Calculated properties

- amorphous Ga2O3, O atom (bonded to 3 Ga; 2.49 Å from the defect) at interstitial H (charge -1; as H on metal; nearest metals Ga at 1.6 Å, Ga at 2.1 Å, Ga at 2.8 Å, Ga at 2.8 Å and Ga at 3.5 Å): HSE06 on r²SCAN geometries (remark: such values missed their lab check; a learned potential made the glass; usually not the lowest form at this charge) C_Q (e²qQ/h) of ¹⁷O 6.59 MHz
- isolated Cu atom adsorbed on the basal plane of single-layer 1T-PtSe2: r²SCAN+rVV10 (remark: this method missed its lab check on metal adatoms; may depend on the cell and k-mesh) adsorption energy referenced to the isolated gas-phase atom (negative if bound) -2.131 eV
- gas-phase electron-impact dissociative ionization SiCl2I2 + e⁻ → I⁺ + SiCl2I + 2e⁻: r²SCAN-D4//ωB97X-D3(BJ) (remark: not checked against measurements) minimum energy thermochemically required for the reaction at 0 K 13.24 eV
- amorphous InGaZnO4 (cooled at 270 K/ps), O atom (bonded to 2 In and 2 Ga; 3.96 Å from the defect) at interstitial H (charge -1; as a hydroxyl; nearest metals Ga at 2.5 Å, Ga at 2.6 Å, Zn at 2.6 Å, In at 2.7 Å and Ga at 2.8 Å): r2SCAN (remark: such values missed their lab check; a learned potential made the glass; it may ionize in a larger cell; metals trap two of the electrons, and in HSE06 such forms are almost never as stable as charge +1; includes a lasting rearrangement of the glass) C_Q (e²qQ/h) of ¹⁷O 5.38 MHz, quadrupolar asymmetry parameter ηQ 0.66
- α-quartz SiO2, defect pair of N at the O position and P at the Si position (N_O–P_Si), charge -1, spin 1/2, about C1 symmetry, nucleus: Si with 4 O at 1.60 to 1.62 Å, 2.99 Å from the atom with the most spin: r²SCAN on HSE06 geometries (remark: this charge is never the stable one) spin density integrated over the atom's Voronoi cell 0.001 electrons
- amorphous oxide with a metal composition of In:Ga:Zn = 2:1:2, metal atom (of those within 4 Å) whose 1s level changes most at interstitial H (charge +1): LAK ΔSCF on r²SCAN geometries (remark: not checked against measurements; a learned potential made the glass; some sites aren't minima in HSE06; some sites include a lasting rearrangement of the glass) site-to-site variation (1σ) in the Zn 2p core-level shift across the 7 sites where the atom in question is Zn 0.24 eV
- bare Au(111), ordered monolayer of the thiol C4H10S (R-SH → RS* + ½ H2, R = butyl): BEEF-vdW on rev-vdW-DF2 geometries (remark: not checked against measurements; without the metal adatoms that real thiolates bind; without the herringbone reconstruction; a small difference, which magnifies errors) reaction energy per additional molecule as coverage goes from 3.92 to 4.58 nm⁻² (negative if favourable) -0.2 eV, reaction energy per additional molecule as coverage goes from 4.58 to 5.49 nm⁻² (negative if favourable) 0.8 eV
- Pt(MeCp)Me3 adsorbed on TiN(111), with a full layer of O in the places of the next N, coverage 1.08 per nm², intact: r²SCAN+rVV10 (remark: not checked against measurements; an idealized termination; a bond of the surface opens) adsorption energy (negative if bound) -0.70 eV
- In-for-Sn substitution in a freestanding 1T-phase SnSe2 monolayer: HSE06 most stable charge state for EF at midgap -1 e, highest stable charge state 1 e, lower limit of the stable charge-state range -1 e
- amorphous SiOCN with 11 at.% H (Si40O40N18C10H14 model), reaction Si-N + H2 → Si-H + H-N of one molecule with one Si-N bond, on average for 3 bonds taken as representative: rev-vdW-DF2 on r²SCAN+rVV10 geometries (remark: the same calculation in r2SCAN+rVV10 missed its lab check on reaction energies; the glass is a bond-switching model; at some sites the attacked bond doesn't fully break) E(product) − E(empty glass) − E(free molecule) 1.71 eV
- bare (010) surface of NiSi (space group Pnma, b < a and b < c), F atom (in BF2; bonded to B; one of 2 alike) of reacted BF3 (split into BF2 (on Si) and F (on Si)), 0.89 nm⁻² coverage: r²SCAN+rVV10 (remark: the thin slab distorts; the surface is metastable, as it has a lower form; other products may be lower) bond length d(F-B) 1.32 Å, height along the surface normal, measured from the adsorbate-free slab's topmost heavy atom 2.5 Å
- AlN in P63mc, ordered alloy formed by replacing 1 out of every 8 Al atoms with C, WZ structure, P3m1 Al7CN8 cell, charge state q = 0, tension ∥ [0001], other σij = 0: PBEsol (remark: not checked against measurements; earlier instabilities weren't tested; the crystal gives way abruptly) ideal tensile strength (ITS, first local maximum in true stress) 27.3 GPa, critical engineering strain εc at peak tensile stress 10 %
- near-interfacial V_O defect containing 2 added H atoms, a-SiO2 on a-InGaZnO4, depth in a-InGaZnO4 = 0.7 Å, relative to interface 2: r2SCAN (remark: one site in one model; one charge is only metastable; the passivant doesn't stay bonded at the defect; includes a wider rearrangement of the stack; an unsure charge correction; its depth differs with its charge; the same calculation in HSE06 missed its lab check) ε(+4/+2) − E_VBM, a-InGaZnO4 1.95 eV
- Co(CO)2(NO)(a) → Co(CO)2(a) + NO(a), CoSi(100), Co/Si termination: harmonic transition-state theory on optB88-vdW//rev-vdW-DF2 (remark: the same calculation in rev-vdW-DF2 missed its lab check on barriers; no saddle was found on the path) 200 °C forward rate constant, log10(k/s⁻¹) 11.1, 300 °C forward rate constant, log10(k/s⁻¹) 11.6, 400 °C forward rate constant, log10(k/s⁻¹) 12.0, log10 of the reverse rate constant in s⁻¹ at 300 °C, per site at unit coverages 10.9
- reaction ScCl* → Sc* + Cl* on Al/Sc-terminated Al3Sc(111) precovered with 12.1 N per nm², simulation cell of 1.16 nm² in the surface plane: rev-vdW-DF2 (remark: this method missed its lab check on clean surfaces' barriers; the surface itself rearranges; the layer rearranges into a higher form than its reference, and a lower one may exist; the layer rearranges into a lower form than its reference; the layer has a lower arrangement that the search missed; the barrier may be too high, as the path starts above the reactants' lowest state; may include a further rebuilding of the surface) reverse barrier height, Eb,rev, from products at infinite separation on the surface 0.82 eV
- XeF2 on the hydroxylated (-111) facet of monoclinic-phase HfO2 bearing both terminal (2.3 nm⁻²) and bridging (2.3 nm⁻²) OH, coverage 0.76 per nm², reacted: split into Xe (on Hf) and 2 × F (on Hf), 2 Xe-F bonds opened: ωB97M-V//r²SCAN+rVV10 (remark: not checked against measurements; other products may be lower) ΔE_ads, reactive, from the gas phase (exothermic < 0) -3.75 eV
- adsorbed SiH2 on silicon-terminated MoSi2(10-11) (hexagonal polymorph): r²SCAN+rVV10//rev-vdW-DF2 (remark: the same calculation in rev-vdW-DF2 missed its lab check; some starts fell apart, so it may be short-lived) ΔE_form (ref. SiH4(g) and H2(g)) -0.85 eV
- Ti-doped m-ZrO2 (P21/c), 9.38 cat% Ti, unstressed, disorder represented by a single Zr29Ti3O64 quasirandom cell: HSE06 (remark: not checked against measurements) calculated Eg (counting any defect levels) 4.76 eV
- GaN(10-10) with NH2 on every surface Ga and H on every surface N, one per atom, reaction N-H* + SiMe3(NMe2) → N-SiMe3* + HNMe2 (first ligand exchange), 0.99 nm² slab cell: r²SCAN+rVV10 Bader atomic charge Q(H) of the reacting atom in the transition-state structure 0.48 e, Bader atomic charge Q(Si) of the reacting atom in the transition-state structure 2.95 e
- splitting of the silicon–chlorine bond of Si(SiH3)3–Cl (a cluster mimicking silicon etched with a halogen) by HF2⁻ in water, 3 additional explicit water molecules, 1 M etchant, direct pathway without adduct formation: ωB97M-V/SMD//B3LYP-D4 (remark: this method missed its lab check; rough, as its top isn't a saddle) gas-phase electronic contribution to ΔG‡ at 25 °C 160.1 kJ/mol, solvation contribution to the Gibbs free energy of activation (implicit solvent, 25 °C) -70.9 kJ/mol, ΔZPE term of the free-energy barrier ΔG‡ at 25 °C -13.4 kJ/mol, thermal correction to ΔH‡ at 25 °C (ZPE not included) 4.5 kJ/mol, entropy term (-TΔS) of the free energy barrier at 25 °C -11.9 kJ/mol
- gaseous butanol (BuOH), C atom (bonded to 2 H, O and C), single molecule in vacuum: r²SCAN+rVV10 bond length d(C-H) 1.10 Å, bond length d(C-O) 1.43 Å, C–C bond length 1.51 Å
- perovskite SrTiO3, (110) film clamped to the lattice of SrMoO3, space group P1: HSE06 on r²SCAN+rVV10 geometries (remark: not checked against measurements; its symmetry isn't settled) calculated Eg 3.65 eV
- β-phase Ga2O3 (C2/m) doped on Ga sites to W/(W + Ga) = 1.67 at.% (6.3×10²⁰ W atoms/cm³), periodically repeated neutral dopants, site with 6 O neighbors and point symmetry m, r2SCAN lattice constants of the pristine host, no SOC: LAK on r²SCAN geometries (remark: not checked against measurements; dopant states pin the Fermi level, so the carrier count is an estimate) Fermi level relative to the conduction band minimum 0.229 eV
- hcp Ru(0001) / Lu-terminated C15 Al2Lu(111) junction, lowest layer listed first, 4 and 1 surface cells matched, strain within 0.4%, close-packed rows parallel: r²SCAN + Landauer transport (remark: this method missed its lab check on sharp joins of pure metals; an idealized interface) RA 2.65 fΩ m², mean electron reflection probability for incidence from the lower Ru 84.6 %, mean electron reflection probability for incidence from the upper Al2Lu 51.1 %, Landauer conductance per unit area 0.2559 ×10¹⁵ S/m²